r2SCAN+rVV10 run on SnS2 [Ibam] finished: n(Sn 5s) per atom summed over filled states = 1.2, centroid of the occupied Sn 5s PDOS (E_VBM = 0) = -7.74 eV, n(Sn 5p) per atom summed over filled states = 1.9, n(S 3p) per atom summed over filled states = 4.6, centroid of the occupied S 3p PDOS (E_VBM = 0) = -1.80 eV
r2SCAN+rVV10 run on C11H12N2O9 [P-1] finished: n(N 2p) per atom summed over filled states = 1.8, centroid of the occupied N 2p PDOS (E_VBM = 0) = -7.99 eV
DFT (r2SCAN) run on LaSc2Mg [P4mm] finished: n(La 5d) per atom summed over filled states = 2.7, centroid of the occupied La 5d PDOS (E_F = 0) = -1.06 eV, n(La 4f) per atom summed over filled states = 0.1, centroid of the occupied La 4f PDOS (E_F = 0) = -0.59 eV, n(Sc 3d) per atom summed over filled states = 1.8, centroid of the occupied Sc 3d PDOS (E_F = 0) = -0.91 eV
DFT (r2SCAN) run on YMg3Cu2 [P6_3/mmc] finished: n(Y 4d) per atom summed over filled states = 2.6, centroid of the occupied Y 4d PDOS (E_F = 0) = -1.66 eV, n(Cu 3d) per atom summed over filled states = 9.8, centroid of the occupied Cu 3d PDOS (E_F = 0) = -2.99 eV
DFT (r2SCAN) run on YZnAl [P6_3/mmc] finished: n(Y 4d) per atom summed over filled states = 2.3, centroid of the occupied Y 4d PDOS (E_F = 0) = -1.91 eV, n(Zn 3d) per atom summed over filled states = 9.9, centroid of the occupied Zn 3d PDOS (E_F = 0) = -7.33 eV, n(Al 3p) per atom summed over filled states = 2.8, centroid of the occupied Al 3p PDOS (E_F = 0) = -2.04 eV
r2SCAN+rVV10 run on Li2C2O2N8·4H2O [P-1] finished: n(C 2p) per atom summed over filled states = 2.1, centroid of the occupied C 2p PDOS (E_VBM = 0) = -5.63 eV, n(O 2p) per atom summed over filled states = 4.9, centroid of the occupied O 2p PDOS (E_VBM = 0) = -3.84 eV, n(N 2p) per atom summed over filled states = 2.9, centroid of the occupied N 2p PDOS (E_VBM = 0) = -4.60 eV
DFT (r2SCAN) run on PdPtAu14 [Amm2] finished: n(Pd 4d) per atom summed over filled states = 9.4, centroid of the occupied Pd 4d PDOS (E_F = 0) = -2.10 eV, n(Pt 5d) per atom summed over filled states = 9.2, centroid of the occupied Pt 5d PDOS (E_F = 0) = -2.36 eV, n(Au 5d) per atom summed over filled states = 9.8, centroid of the occupied Au 5d PDOS (E_F = 0) = -4.24 eV
r2SCAN+rVV10 run on Rb2U2SnSe6 [C2/m] finished: n(Rb 4p) per atom summed over filled states = 6.0, centroid of the occupied Rb 4p PDOS (E_F = 0) = -11.68 eV, n(U 6d) per atom summed over filled states = 2.4, n(U 5f) per atom summed over filled states = 2.9, centroid of the occupied U 5f PDOS (E_F = 0) = -1.02 eV, n(Sn 5s) per atom summed over filled states = 1.9
DFT (r2SCAN) run on HfCuZnSn [Pmmm] finished: n(Hf 5d) per atom summed over filled states = 3.6, centroid of the occupied Hf 5d PDOS (E_F = 0) = -2.38 eV, n(Cu 3d) per atom summed over filled states = 9.7, centroid of the occupied Cu 3d PDOS (E_F = 0) = -3.09 eV, n(Zn 3d) per atom summed over filled states = 9.9, centroid of the occupied Zn 3d PDOS (E_F = 0) = -7.59 eV
DFT (r2SCAN) run on Ni2Pt4Cu3 [C2/m] finished: n(Ni 3d) per atom summed over filled states = 8.7, centroid of the occupied Ni 3d PDOS (E_F = 0) = -2.08 eV, n(Pt 5d) per atom summed over filled states = 9.1, centroid of the occupied Pt 5d PDOS (E_F = 0) = -3.47 eV, n(Cu 3d) per atom summed over filled states = 9.7, centroid of the occupied Cu 3d PDOS (E_F = 0) = -2.58 eV
r2SCAN+U run on Cs3Mo4O4(PO4)3 [P1] finished: n(Cs 5p) per atom summed over filled states = 6.0, centroid of the occupied Cs 5p PDOS (E_VBM = 0) = -8.35 eV, n(Mo 4d) per atom summed over filled states = 3.9, centroid of the occupied Mo 4d PDOS (E_VBM = 0) = -3.36 eV, n(P 3p) per atom summed over filled states = 1.0, centroid of the occupied P 3p PDOS (E_VBM = 0) = -6.80 eV
DFT (r2SCAN) run on SnGe2O6 [C2/c] finished: n(Ge 4p) per atom summed over filled states = 1.0, centroid of the occupied Ge 4p PDOS (E_VBM = 0) = -3.92 eV, n(O 2p) per atom summed over filled states = 5.0, centroid of the occupied O 2p PDOS (E_VBM = 0) = -2.19 eV
DFT (r2SCAN) run on ScZr2InN [P4/mmm] finished: n(In 5p) per atom summed over filled states = 2.6, centroid of the occupied In 5p PDOS (E_F = 0) = -2.60 eV, n(N 2p) per atom summed over filled states = 4.1, centroid of the occupied N 2p PDOS (E_F = 0) = -5.05 eV
r2SCAN+rVV10 run on In4ICl3 [Cmmm] finished: n(In 5s) per atom summed over filled states = 1.9, centroid of the occupied In 5s PDOS (E_VBM = 0) = -3.23 eV, n(In 5p) per atom summed over filled states = 0.8, n(I 5p) per atom summed over filled states = 5.2, centroid of the occupied I 5p PDOS (E_VBM = 0) = -3.07 eV, n(Cl 3p) per atom summed over filled states = 5.4
DFT (r2SCAN) run on CsRbTl2F4 [P2/m] finished: n(Cs 5p) per atom summed over filled states = 5.9, centroid of the occupied Cs 5p PDOS (E_VBM = 0) = -6.53 eV, n(Rb 4p) per atom summed over filled states = 6.0, centroid of the occupied Rb 4p PDOS (E_VBM = 0) = -9.07 eV, n(Tl 6s) per atom summed over filled states = 1.8, centroid of the occupied Tl 6s PDOS (E_VBM = 0) = -2.71 eV
DFT (r2SCAN) run on Bi2InO4Cl [P4/mmm] finished: n(In 5p) per atom summed over filled states = 0.7, centroid of the occupied In 5p PDOS (E_VBM = 0) = -3.50 eV, n(O 2p) per atom summed over filled states = 4.9, centroid of the occupied O 2p PDOS (E_VBM = 0) = -2.62 eV, n(Cl 3p) per atom summed over filled states = 5.6, centroid of the occupied Cl 3p PDOS (E_VBM = 0) = -2.17 eV
DFT (r2SCAN) run on Hf4Bi2AsP [P-3m1] finished: n(Hf 5d) per atom summed over filled states = 3.2, centroid of the occupied Hf 5d PDOS (E_F = 0) = -2.90 eV, n(Bi 6s) per atom summed over filled states = 1.6, centroid of the occupied Bi 6s PDOS (E_F = 0) = -11.41 eV, n(Bi 6p) per atom summed over filled states = 3.6, centroid of the occupied Bi 6p PDOS (E_F = 0) = -3.02 eV
DFT (r2SCAN) run on La6PdGe2 [P-62m] finished: n(La 5d) per atom summed over filled states = 2.2, centroid of the occupied La 5d PDOS (E_F = 0) = -1.48 eV, n(La 4f) per atom summed over filled states = 0.1, centroid of the occupied La 4f PDOS (E_F = 0) = -1.24 eV, n(Pd 4d) per atom summed over filled states = 9.1, centroid of the occupied Pd 4d PDOS (E_F = 0) = -3.49 eV
DFT (r2SCAN) run on Sc2MoC2 [C2/c] finished: n(Sc 3d) per atom summed over filled states = 1.8, centroid of the occupied Sc 3d PDOS (E_F = 0) = -2.32 eV, n(Mo 4d) per atom summed over filled states = 5.0, centroid of the occupied Mo 4d PDOS (E_F = 0) = -3.41 eV, n(C 2p) per atom summed over filled states = 3.3, centroid of the occupied C 2p PDOS (E_F = 0) = -3.53 eV
DFT (r2SCAN) run on TbPd2Ge [Pnma] finished: n(Ge 4p) per atom summed over filled states = 3.0, centroid of the occupied Ge 4p PDOS (E_F = 0) = -3.53 eV
DFT (r2SCAN) run on Sc3S2 [R-3m] finished: n(Sc 3d) per atom summed over filled states = 1.9, centroid of the occupied Sc 3d PDOS (E_F = 0) = -2.52 eV, n(S 3p) per atom summed over filled states = 4.8, centroid of the occupied S 3p PDOS (E_F = 0) = -5.53 eV
DFT (r2SCAN) run on BaSrH2F6 [C2/c] finished: n(Ba 5p) per atom summed over filled states = 5.9, centroid of the occupied Ba 5p PDOS (E_VBM = 0) = -8.56 eV, n(H 1s) per atom summed over filled states = 0.3, centroid of the occupied H 1s PDOS (E_VBM = 0) = -5.80 eV, n(F 2p) per atom summed over filled states = 5.7, centroid of the occupied F 2p PDOS (E_VBM = 0) = -1.40 eV
DFT (r2SCAN) run on Mg8PdCu2 [Immm] finished: n(Pd 4d) per atom summed over filled states = 9.7, centroid of the occupied Pd 4d PDOS (E_F = 0) = -3.22 eV, n(Cu 3d) per atom summed over filled states = 9.9, centroid of the occupied Cu 3d PDOS (E_F = 0) = -3.18 eV
DFT (r2SCAN) run on Pd15In4Bi [P4/mmm] finished: n(Bi 6s) per atom summed over filled states = 1.7, centroid of the occupied Bi 6s PDOS (E_F = 0) = -11.18 eV, n(Bi 6p) per atom summed over filled states = 2.9, centroid of the occupied Bi 6p PDOS (E_F = 0) = -4.59 eV